{"formula": "Rh2O3(II)-type Fe2O3", "sg": "Pbcn, #60", "case": "(100)-oriented surface", "xc": "r²SCAN+U", "energy of adsorption Ead of H bound to an anion [eV]": -0.76}
{"formula": "Sc5SbTe5", "sg": "C2/m, #12", "xc": "r²SCAN+rVV10", "elongation ratio of the Wulff shape": 1.05, "equilibrium crystal shape (ECS) flatness": 1.12, "surface area fraction of the dominant form on the equilibrium crystal shape [%]": 36, "area-averaged γ of the equilibrium crystal shape (ECS) [J m-2]": 0.56, "formation energy of a 5 nm nanoparticle [eV per atom]": -1.229, "sphericity of the equilibrium crystal shape": 0.82}
{"formula": "Sc3Ni2", "sg": "R-3", "xc": "r²SCAN, from the Fermi surface", "mean plasma energy ħω_p [eV]": 1.74}
{"formula": "Ba3GeO5", "sg": "I4/mcm, #140", "xc": "DD-r²SCANH with spin-orbit coupling", "computed VBM–CBM gap [eV]": 5.8}
{"formula": "Sb4Te3", "sg": "R-3m, #166", "xc": "r²SCAN+D4", "E_f [eV per atom]": -0.1}
{"formula": "AlMoFe2", "sg": "Fm-3m, #225", "case": "(111)-oriented surface", "xc": "r²SCAN", "surface energy γ [J m-2]": 2.6}
{"formula": "Mn3(BO3)2", "sg": "Pnnm", "xc": "HSE", "E_f [eV per atom]": -2.2}
{"formula": "InPdCa", "sg": "P-62m, #189", "xc": "r²SCAN", "average volume per atom [Å³ per atom]": 23}
{"formula": "Pd5Gd3", "sg": "Cmcm, #63", "xc": "GGA-PBEsol", "shear modulus [GPa]": 24, "Young's modulus (Y) [GPa]": 68}
{"formula": "In2MgSe4", "sg": "R-3m, #166", "xc": "HSE", "computed lowest direct bandgap [eV]": 1.22, "computed band gap including spin-orbit coupling [eV]": 1.08}
{"formula": "ReAgO4", "sg": "I4_1/a, #88", "xc": "HSE", "computed lowest direct bandgap [eV]": 3.57, "computed band gap including spin-orbit coupling [eV]": 3.35}
{"formula": "Ti3MgN4", "sg": "I4/mmm, #139", "xc": "r²SCAN", "shear modulus [GPa]": 206, "Young's modulus (Y) [GPa]": 492}
{"formula": "Zr4InN3", "sg": "P6_3/mmc, #194", "xc": "r²SCAN", "E_surf for the lowest-energy termination of the most easily formed face [J m-2]": 1.33, "work function Φ for the most stable facet and termination [eV]": 3.97}
{"formula": "InNi3", "sg": "P6_3/mmc, #194", "xc": "r²SCAN", "mean formation energy of a set of vacancies [eV]": 1.17}
{"formula": "BeCd2O3", "sg": "Cmc2_1, #36", "case": "(010)-oriented surface", "xc": "r²SCAN", "surface energy γ [J m-2]": 1.0}
{"formula": "Rh48OsW23", "sg": "Pm, #6", "xc": "r²SCAN", "compression modulus [GPa]": 312}
{"formula": "Sn5Zr5O14", "sg": "P1, #1", "xc": "r²SCAN+U+rVV10", "net magnetization [μ_B/atom]": 0.0}
{"formula": "AlMg2AgTe4", "sg": "I-42m, #121", "xc": "GLLB-SC", "computed difference between the direct and fundamental band gaps (GLLB-SC) [eV]": 0.00}
{"formula": "Mg2CuBS4", "sg": "I-4, #82", "xc": "HSE", "computed lowest direct bandgap [eV]": 3.26}
{"formula": "HfTiPd6", "sg": "P63/mmc", "case": "interstitial N", "xc": "r²SCAN", "binding energy of a single interstitial N atom [eV]": -0.93, "excess volume of the cell with one added N atom over the pristine cell [Å^3]": 9.6, "change in total magnetization of the cell upon insertion of one N atom [μ_B]": 0.00}
{"formula": "MgY2Se4", "sg": "Fd-3m, #227", "xc": "HSE", "computed VBM–CBM gap [eV]": 2.2}
{"formula": "SnGaNi", "sg": "F-43m, #216", "xc": "r²SCAN+rVV10", "E_f [eV per atom]": -0.3}
{"formula": "Bi4InS7", "sg": "Cm", "xc": "r²SCAN+rVV10", "net magnetization [μ_B/atom]": 0.0}
{"formula": "YSe2H2Br", "sg": "P2_1/m, #11", "xc": "r²SCAN", "shear modulus [GPa]": 8, "Young's modulus (Y) [GPa]": 22}